| Compound | Space group | Case | Theory | Density of states within about 0.2 eV of the Fermi level [states/eV per atom] |
|---|---|---|---|---|
| Ni$_{5}$Ta | C2/m | (100) slab, 3.8 Å thin film | r2SCAN meta-GGA | 1.452 |